formula	case	functional	remark	result
bare Ni(111)	surface Ni atom (bonded to 9 Ni, and to O of the adsorbate; 0.1 Å above the adsorbate-free surface's top heavy atom; one of 2 alike) beside the adsorbed product of the step MoO2Cl2 → MoO2Cl* + Cl*, coverage 1.20 per nm²	RPBE ΔSCF on r2SCAN+rVV10 geometries	its lab check passed, but had no case like this; its calibration, in a metal, may not carry over; the product may have lower forms; about the mean of a spin-split line	binding energy of the Ni 2p3/2 photoemission line (zero at the Fermi level, calibrated using one measured line) 852.02 eV
H/Si(100)-(2×1) (1 ML, one H per dimer atom)	Ni atom (in C5H7NiO2; bonded to 2 O, and to 2 Si of the surface) of the adsorbed product of the step Si-H* + Ni(acac)2 → Si-Ni(acac)* + Hacac, θ = 0.85 nm⁻²	HSE06 ΔSCF on r2SCAN+rVV10 geometries	its lab check passed, but had no case like this; its calibration, in a metal, may not carry over; the product may have lower forms; less sure for a transition metal in a compound	BE(Ni 2p3/2) relative to E$_{vac}$ of the surface prior to adsorption (single-line experimental calibration) 857.60 eV
bare NiSi(010), in the setting Pnma, whose b is the shortest axis	surface Ni atom (bonded to 5 Si, and to I of the adsorbate; 0.1 Å above the adsorbate-free surface's top heavy atom) beside reacted TiI4 (split into I2Ti (on Ni and Si), I (on Si) and I (on Ni)), coverage 0.89 per nm²	RPBE ΔSCF on r2SCAN+rVV10 geometries	its lab check passed, but had no case like this; the thin slab distorts; the surface is metastable, as it has a lower form; its calibration, in a metal, may not carry over; other products may be lower	binding energy of the Ni 2p3/2 photoemission line (zero at the Fermi level, calibrated using one measured line) 852.81 eV
bare Cu(111)	Ni atom (in C3NiO3; bonded to 3 C, and to 3 Cu of the surface) of the adsorbed product of the step Ni(CO)4 → Ni(CO)3* + CO*, coverage 1.14 per nm²	RPBE ΔSCF on r2SCAN+rVV10 geometries	its lab check passed, but had no case like this; its calibration, in a metal, may not carry over; the product may have lower forms; less sure for a transition metal in a compound	binding energy of the Ni 2p3/2 photoemission line (zero at the Fermi level, calibrated using one measured line) 854.15 eV
uncovered (111) face of CoSi$_2$ with a terminal silicon–cobalt–silicon trilayer	Ni atom (bonded to 6 C, and to Si and Co of the surface) of intact adsorbed NiCp2, θ = 0.91 nm⁻²	r2SCAN ΔSCF on r2SCAN+rVV10 geometries	its lab check passed, but had no case like this; partly dissociated, with a bond stretched by over 18%; its calibration, in a metal, may not carry over; less sure for a transition metal in a compound	binding energy of the Ni 2p3/2 photoemission line (zero at the Fermi level, calibrated using one measured line) 852.94 eV